First-principles data

With r²SCAN on HSE06 geometries, we obtain for a C atom occupying an O lattice site (CO) in monoclinic HfO2 [P21/c] (charge +3, spin 1/2, on the O site with 3 Hf at a mean 2.08 Å, about C1 symmetry, nucleus: O with 1 C at 1.40 Å and 3 Hf at 2.19 to 2.60 Å, 1.4 Å from the atom with the most spin) a quadrupole coupling eQVzz/h of ¹⁷O of -7.93 MHz and a net spin on the atom (in its Voronoi cell) of 0.094 electrons.
Calculations on C on O's site next to a vacancy of O in alpha-Al2O3 [R-3c] (charge +1, spin 1/2, about C1 symmetry, nucleus: O with 4 Al at 1.86 to 1.99 Å, 2.67 Å from the atom with the most spin) with r²SCAN on HSE06 geometries yield a quadrupole coupling eQVzz/h of ¹⁷O of 2.09 MHz and a net spin on the atom (in its Voronoi cell) of 0.036 electrons.
With r²SCAN on HSE06 geometries, we obtain for a complex of an interstitial H atom and a N atom occupying an O lattice site (H_{i}–N_{O}) in quartz (SiO2) [P3221] (charge +1, spin 1/2, about C1 symmetry, nucleus: O with 2 Si at 1.58 to 1.63 Å, 2.7 Å from the atom with the most spin) a quadrupole coupling eQVzz/h of ¹⁷O of -5.00 MHz and a net spin on the atom (in its Voronoi cell) of 0.042 electrons.